| crystal | symmetry | experiment | theory | remark | formation energy [eV per atom] |
|---|---|---|---|---|---|
| ordered Ga0.75Al0.25P0.5As0.5 | Cm | - | SevenNet-0 (machine-learned potential) | - | -0.4 |
| TaNb2N3 | P3m1 | - | PET-MAD-S 1.6 (machine-learned potential) | - | -0.9 |
| β-quartz SiO2 | - | SiO2 (alpha, P3121): formation enthalpy = -910.94 kJ/mol (298 K) | DFT-PBEsol | - | -2.9 |
| SrCaFeBiO6 | F-43m | - | DFT-PBEsol | not the ground state | -1.9 |